Computed values

* trigonal AlMoFe (space group P3̄m1): GAM (remark: not the ground state) computed band gap Eg 0.00 eV
* tetragonal ZnRh₂Ge (space group P4/mmm): PBEsol elastic constant C13 167.0 GPa, elastic constant C33 260.9 GPa, elastic constant C44 59.49 GPa, ν (Hill average) 0.373, polycrystalline P-wave velocity 5.140 km s⁻¹, transverse sound velocity vt of the polycrystalline aggregate 2.316 km s⁻¹
* orthorhombic ordered Ga₀.₂₅Al₀.₇₅Sb₀.₅As₀.₅ (space group Pmm2): HSE06 HV (empirical estimate) 5.788 GPa, polycrystalline P-wave velocity 5.141 km s⁻¹, transverse sound velocity vt of the polycrystalline aggregate 2.970 km s⁻¹, ΘD (elastic) 331.4 K
* tetragonal SnHgCuAgS₄ (space group I4̄), +1.5% biaxial strain in the (100) plane: r²SCAN (remark: without LO-TO splitting) highest-frequency Γ mode without LO–TO splitting 331 1/cm
* orthorhombic ordered Ba₀.₅Sr₀.₅LaPt₄ (space group Immm): r²SCAN density of electronic states g(E) within roughly 0.4 eV on either side of the Fermi level 0.623 states/eV per atom
* orthorhombic ordered Al₀.₇₅In₀.₂₅OCl (space group Fmm2): rVV10 bulk modulus B 48 GPa
* tetragonal thallium niobate (TlNbO₃) (space group P4mm): HSE06 computed band gap Eg 3.02 eV
* hexagonal ZnAgAl (space group P6̄m2): r²SCAN calculated density 6.840 g/cm3, mean nearest-neighbor separation 2.657 Å, lattice constant a 4.477 Å, c-axis lattice parameter 2.801 Å, average distance from the Al site to its 14 nearest neighbors 2.920 Å
* orthorhombic W₂VTi (space group Cmmm): HSEsol atomic volume 14.9 Å3/atom
* trigonal Ti₂TaSiC₄ (space group P3m1): HSE06 formation energy per atom -0.18 eV atom⁻¹
* tetragonal CdAuAgGeTe₄ (space group I4̄): r²SCAN max. Γ phonon freq. (computed cell) 206.1 1/cm, E_mix (ref. Ag₂CdGeTe₄ and Au₂CdGeTe₄, both I4̄) -0.392 meV per atom
* rhombohedral ordered Cd₀.₂Zn₀.₈O (space group R3m): PET-OMAD-S (machine-learned potential) atomic volume 12.6 Å3/atom
* monoclinic AlCuCsF₆ (space group C2): PBEsol atomic volume 16.7 Å3/atom
* monoclinic ordered W₀.₃₇₅Mo₀.₆₂₅ (space group C2): PBEsol ρ(300 K) 5.6 uOhm cm
* tetragonal Al₇P₂As₂Sb₃ (space group I4̄m2): AM05 mh* (harmonic average over directions) 0.234 m_e
* InTiZnGa (space group Pmmm): PBEsol ν (Hill average) 0.244, polycrystalline P-wave velocity 5.042 km s⁻¹, transverse sound velocity vt of the polycrystalline aggregate 2.934 km s⁻¹, ΘD (elastic) 381.5 K
* monoclinic Ga₄Ag₄ScZr₃ (space group C2/m): HISS computed band gap Eg 0.00 eV
* In2PAs (space group P3m1): r²SCAN (remark: without LO-TO splitting) highest-frequency Γ mode without LO–TO splitting 305 1/cm
* orthorhombic Li₂RbH₃ (space group Immm): r2SCAN+D4 atomic volume 13.1 Å3/atom
* tetragonal Al₃CuNiPt (space group P4mm): rev-vdW-DF2 formation energy per atom -0.60 eV atom⁻¹
* trigonal Zr₃S₂Se₄ (space group P3̄m1), +1% biaxial strain in the (0001) plane: GFN1-xTB (tight binding) (remark: doubtful: it relaxed to a cell whose proportions differ from the given one's by over 8%; without LO-TO splitting) highest-frequency Γ mode without LO–TO splitting 267 1/cm
* orthorhombic NiRuMo₂ (space group Pmmm): MACE-MPA-0 (machine-learned potential) lowest optical-branch frequency at the BZ center (negative for an imaginary mode) 93.97 1/cm
* hexagonal BaGeTeO₆ (space group P6̄c2): GW (G0W0 from HSE06) computed band gap Eg 6.22 eV
* triclinic Bi₃AgS₆ (space group P1̄), -0.8% uniaxial strain along [010]: PET-OMat-S (machine-learned potential) (remark: without LO-TO splitting) highest-frequency Γ mode without LO–TO splitting 312 1/cm